DFT results

BaMgO<sub>6</sub>Ti<sub>2</sub> (#25) was studied in DFT-PBE (remark: doubtful), where its effective mass of electrons equals 1.02 m₀.